Simulation summary

HSE06 on r²SCAN geometries predicts that an In atom (bonded to 5 O; to 6 O without the defect; 2.19 Å from the defect) at an O vacancy (charge +2; the missing O was bonded to 3 In and 1 Ga; nearest metals Ga at 2.2 Å, In at 2.2 Å, In at 2.3 Å, In at 2.6 Å and Ga at 3.4 Å) in amorphous InGaZnO4 (remark: such values missed their lab check, which had only other elements; a learned potential made the glass) has a quadrupole coupling C_Q of ¹¹⁵In of 205 MHz.